DFT results

Crystal, Space group, Method, Remark, Mean electron mass [m_e]
BeMg3C8, Immm, LDA, -, 0.42
Zr2S3Se, Pm, r2SCAN+rVV10, -, 0.62
YLi2SbTe4, P2/m, r2SCAN+D3(BJ)-ATM, doubtful, 0.27
ScY2Li3S3Te3, P31m, HLE16, doubtful, 3.87
YNa2SbO4, P2/m, r²SCAN, -, 0.47
Pb2Cd2SeTe3, Pm, PBEsol, -, 0.11
PdRbO6Br, P312, LDA, -, 1.74
YLiTe2, P3m1, v2-sregTM, -, 0.67